Relaxed structures from a DFT study of interstitial H in amorphous In-Si-Zn oxide (In:Si:Zn = 3:1:2)

They can include metastable forms and reference structures, such as a clean host or a free molecule. Learned potentials proposed many of the starting structures, and made any amorphous part.

A periodic cell (HIn30O85Si10Zn20, charge -1), relaxed in HSE06:
146
Lattice="12.1885 0 0 0 12.1885 0 0 0 12.1885" pbc="T T T"
O 12.135 1.322 0.053
O 6.378 5.77 0.171
Si 3.42 0.26 0.264
O 5.32 3.156 0.324
In 3.291 9.092 0.294
O 3.666 6.844 0.647
O 11.414 6.481 1.023
In 1.617 6.092 1.095
O 7.104 11.062 1.132
O 2.263 3.772 1.174
O 11.357 3.281 1.281
O 1.564 8.3 1.347
Zn 9.17 11.178 1.304
Zn 0.955 2.29 1.439
In 11.68 8.768 1.486
O 12.004 10.958 1.488
O 6.777 7.945 1.648
O 3.486 0.739 1.835
Zn 8.704 7.747 1.937
In 5.224 6.56 2.025
In 4.062 2.826 2.1
In 10.126 4.681 2.07
Zn 6.691 0.515 2.152
O 9.693 9.443 2.194
O 8.718 0.67 2.349
O 4.015 9.633 2.32
In 6.1 9.755 2.464
O 0.888 0.917 2.804
O 4.844 4.685 2.775
O 5.849 2.036 2.89
O 8.57 3.348 2.893
Si 0.415 11.548 2.86
O 9.398 6.326 2.988
O 1.598 6.179 3.172
In 2.338 8.483 3.288
O 1.707 10.651 3.294
Si 9.007 1.829 3.419
In 3.599 11.511 3.478
In 6.629 3.784 3.601
O 11.909 8.274 3.599
O 5.695 11.551 3.6
O 10.57 2.018 3.805
O 4.027 7.048 3.814
O 11.299 4.607 3.946
O 6.949 5.878 3.926
O 3.158 3.089 4.032
O 11.481 11.353 4.033
In 10.3 9.567 4.238
Zn 1.767 1.746 4.309
In 3.122 5.149 4.257
O 6.22 8.845 4.391
H 6.288 6.054 4.605
In 0.103 6.455 4.687
O 8.165 10.632 4.663
O 8.152 1.569 4.786
Si 11.147 3.202 4.753
In 8.885 6.174 4.96
O 8.75 8.22 4.971
O 3.062 0.554 5.074
O 3.077 9.251 5.145
In 6.812 0.008 5.297
O 0.408 2.717 5.258
Si 7.534 9.253 5.258
Zn 4.724 8.041 5.392
O 6.02 3.679 5.58
Zn 4.439 2.216 5.771
O 1.712 5.484 5.86
Zn 11.888 11.507 5.921
O 10.077 3.442 5.953
O 0.867 8.13 6.148
O 10.701 6.415 6.153
O 10.656 9.85 6.295
Si 2.014 9.264 6.397
O 5.239 0.584 6.581
O 7.827 5.483 6.595
O 1.355 10.748 6.627
O 3.47 3.518 6.816
O 7.069 9.374 6.772
Zn 2.839 0.066 6.934
O 10.789 0.515 6.932
In 9.049 1.801 6.93
In 1.454 3.475 6.906
Si 6.84 4.189 6.917
O 7.872 0.02 7.132
Zn 9.524 11.113 7.233
Zn 10.497 4.787 7.361
Zn 2.069 6.719 7.467
In 11.19 8.111 7.477
O 7.531 2.954 7.625
O 1.495 1.464 7.657
In 5.229 6.888 7.679
O 2.832 8.78 7.7
O 5.811 4.857 7.982
O 11.998 3.77 8.069
Zn 6.148 0.044 8.24
Zn 11.708 1.502 8.453
O 0.472 6.662 8.545
Zn 8.298 6.461 8.624
O 3.501 6.129 8.687
O 9.37 8.122 8.659
In 4.048 4.001 8.753
In 7.484 9.355 8.754
Zn 0.929 10.872 8.768
O 2.847 11.512 8.799
O 9.398 5.002 8.903
O 9.751 1.908 9.014
O 11.972 9.357 8.998
O 9.187 10.8 9.087
Zn 3.745 9.802 9.181
O 5.653 10.49 9.165
O 4.428 1.979 9.317
O 6.663 7.354 9.299
In 2.302 1.254 9.612
O 2.102 3.528 9.72
O 0.305 0.171 9.842
In 0.304 4.882 9.8
O 7.094 0.403 10.223
In 9.194 0.37 10.28
In 9.129 3.618 10.329
In 0.691 7.911 10.301
O 2.746 8.526 10.492
In 10.007 9.377 10.463
O 11.131 6.489 10.586
O 6.962 3.676 10.697
Zn 3.419 6.58 10.672
In 5.758 1.829 10.84
O 11.376 3.457 10.797
O 4.466 4.781 10.801
O 7.84 9.421 10.862
O 1.562 5.968 11.208
In 6.284 10.829 11.286
Zn 2.785 3.639 11.516
Si 5.849 4.443 11.624
In 6.894 7.701 11.58
O 11.725 9.101 11.616
O 2.772 1.525 11.655
O 9.981 11.27 11.702
O 9.514 2.027 11.76
O 5.271 9.077 11.787
Zn 11.999 11.631 11.753
O 4.987 0.19 11.962
Si 10.32 6.357 11.953
Si 11.059 2.498 12.059
O 9.178 7.534 12.121
O 9.497 4.965 12.166
O 2.65 11.087 12.177

A periodic cell (In30O85Si10Zn20), relaxed in r2SCAN:
145
Lattice="12.1885 0 0 0 12.1885 0 0 0 12.1885" pbc="T T T"
O 0.022 1.296 0.019
O 4.846 3.497 0.03
O 9.552 4.993 0.01
O 9.273 7.571 0.046
Si 3.443 0.231 0.297
O 6.452 5.826 0.279
In 3.384 9.056 0.32
O 3.786 6.851 0.744
O 11.54 6.5 1.009
In 1.717 6.06 1.075
O 7.231 11.084 1.118
O 2.192 3.752 1.207
O 11.338 3.205 1.292
O 1.591 8.278 1.267
Zn 9.373 11.182 1.323
Zn 0.915 2.278 1.504
In 11.708 8.768 1.451
O 11.753 11.03 1.515
O 6.89 8.035 1.701
O 3.44 0.745 1.859
Zn 6.766 0.54 2.103
In 4.005 2.842 2.103
In 10.107 4.604 2.089
Zn 8.767 7.679 2.056
In 5.388 6.583 2.241
O 9.745 9.397 2.327
O 4.098 9.59 2.345
O 8.77 0.571 2.42
O 5.971 2.21 2.423
In 6.173 9.841 2.435
O 0.815 0.912 2.822
O 4.698 4.707 2.825
Si 0.355 11.54 2.841
O 8.652 3.266 2.955
O 1.676 10.615 2.986
O 9.818 6.404 3.083
O 1.653 6.141 3.15
In 2.206 8.427 3.284
Si 9.022 1.736 3.492
In 6.647 3.865 3.465
O 7.096 5.864 3.508
In 3.576 11.413 3.456
O 12.124 8.249 3.637
O 5.769 11.649 3.613
O 10.576 1.833 3.918
O 11.384 4.376 3.878
O 3.206 2.982 4.113
O 3.997 7.073 4.077
O 11.571 11.266 4.131
Zn 1.77 1.643 4.323
In 3.146 5.11 4.321
In 10.459 9.421 4.317
O 6.225 8.951 4.409
In 12.17 6.26 4.488
O 8.112 1.486 4.83
Si 11.175 3.048 4.795
In 8.759 6.136 4.823
O 3.016 9.551 4.933
O 2.996 0.4 5.037
O 8.716 8.207 4.994
O 0.416 2.547 5.334
Zn 4.605 8.439 5.273
In 6.689 0.043 5.459
O 6.078 3.636 5.467
Si 7.416 9.02 5.502
O 7.981 10.526 5.615
Zn 4.422 2.316 5.7
O 1.562 5.351 5.772
O 10.108 3.416 5.974
Zn 11.976 11.484 6.024
O 10.751 6.419 6.095
O 1.226 8.129 6.335
O 10.763 9.812 6.324
Si 2.288 9.347 6.397
O 7.918 5.468 6.531
O 5.051 0.677 6.649
O 3.501 3.625 6.795
Si 6.825 4.268 6.798
O 1.494 10.724 6.778
O 10.757 0.493 6.923
In 1.477 3.423 6.896
O 6.694 8.472 6.895
Zn 3.026 0.092 6.958
In 8.975 1.894 6.99
Zn 9.419 11.164 7.083
O 7.712 0.241 7.333
Zn 10.562 4.808 7.324
Zn 1.962 6.548 7.295
O 3.654 8.935 7.277
In 11.283 8.069 7.457
O 1.608 1.44 7.657
O 7.418 3.082 7.679
O 5.729 5.088 7.684
O 12.033 3.724 8.098
In 5.278 7.088 8.064
Zn 6.025 0.426 8.404
Zn 11.703 1.498 8.423
O 3.443 6.271 8.479
O 0.477 6.628 8.534
Zn 8.407 6.496 8.612
O 9.396 8.17 8.579
In 4.154 4.053 8.714
In 7.535 9.422 8.742
Zn 0.986 10.88 8.791
O 9.462 5.011 8.888
O 2.936 11.498 8.869
O 9.765 1.978 9.002
O 12.036 9.342 8.993
O 9.205 10.828 8.976
O 5.768 10.572 9.134
Zn 3.911 9.874 9.243
O 4.625 1.979 9.29
O 6.802 7.38 9.434
In 2.349 1.243 9.609
O 0.319 0.19 9.798
O 2.275 3.575 9.763
In 0.353 4.883 9.807
In 9.203 0.393 10.221
O 7.115 0.5 10.328
In 0.755 7.917 10.315
In 9.168 3.656 10.361
O 4.883 5.276 10.392
O 2.871 8.537 10.396
In 10.092 9.429 10.391
O 11.16 6.541 10.596
Zn 3.491 6.632 10.667
O 11.435 3.473 10.822
O 7.017 3.683 10.894
O 7.944 9.45 10.854
In 5.772 1.91 11.013
O 1.656 6.019 11.16
In 6.391 10.884 11.302
Si 5.857 4.659 11.541
O 2.814 1.473 11.631
Zn 2.805 3.516 11.588
O 11.823 9.215 11.594
O 10.007 11.281 11.63
O 9.56 2.01 11.736
In 7.008 7.76 11.688
Zn 12.014 11.606 11.717
O 5.351 9.13 11.767
Si 11.109 2.457 12.044
Si 10.394 6.384 11.995
O 5.042 0.216 12.066
O 2.71 11.043 12.175
